Calculated properties

[HSEsol] Rb2CuRhCl6 in C2/c, No. 15: computed E_gap = 2.23 eV
[DFT-r2SCAN] ZrCoGe in P4/nmm, No. 129: computed E_gap = 0.00 eV